First-principles data

| crystal | symmetry | case | theory | result |
|---|---|---|---|---|
| Ag2ZnSiS4 | Pc | neutral S vacancy | r2SCAN meta-GGA | total magnetic moment change ΔM upon vacancy formation 0.00 Bohr magnetons |
| MnTiO<sub>3</sub>-I(10-17) surface | - | - | r²SCAN+U+rVV10 | surface formation energy 1.2 J m⁻² |
| TaFeB(21-31) surface | P-62m | - | r2SCAN meta-GGA | surface formation energy 3.5 J m⁻² |
| ZnAlAsSe | R3m | - | r²SCAN+rVV10 | enthalpy of formation -0.7 eV/atom |
| In<sub>2</sub>TeSe<sub>2</sub> | R-3m | - | r²SCAN+rVV10 | enthalpy of formation -0.5 eV/atom |
| Zr<sub>4</sub>ZnO<sub>2</sub> | Cmcm | - | r2SCAN meta-GGA | bulk modulus B 162 GPa |
| Ti<sub>8</sub>CN<sub>7</sub> | Fm-3m | - | r2SCAN meta-GGA | modulus of elasticity in shear 205 GPa; Young's modulus 498 GPa |
| ZrMoN<sub>2</sub> | Pnma | - | r²SCANh | magnetic moment 0.0 μB per atom |
| V2GeC | P63/mmc | - | r2SCAN meta-GGA | V/N 12 A^3/atom |
| Ca4Zr3TiO12 | I4mm | - | r²SCAN+rVV10 | enthalpy of formation -3.5 eV/atom |
| Cu<sub>2</sub>HgGeTeSe<sub>3</sub> | Cm | - | r²SCAN+rVV10 | theoretical density 6.57 g/cm³; energy above the convex hull of competing phases 27 meV atom⁻¹; atomization energy per atom 3.18 eV/atom |
| YAgTe<sub>2</sub> | C2/m | - | r²SCAN+rVV10 | enthalpy of formation -1.1 eV/atom |
| SrZrSi2O7 | P21/c | (100) surface | r2SCAN meta-GGA | E<sub>vac</sub> − E<sub>VBM</sub> 6.8 eV |
| Cd2ZnS3 | Imm2 | (100) surface | r2SCAN meta-GGA | surface formation energy 0.5 J m⁻² |
| CuMg2AlSe4 | I-4 | - | HSE06 hybrid DFT | computed E<sub>g</sub> (direct) 2.75 eV; computed E<sub>g</sub> (with SOC) 2.67 eV |
| Zn<sub>2</sub>SiSe<sub>4</sub> | I-42m | - | HSE06 hybrid DFT | computed E<sub>g</sub> (direct) 3.32 eV |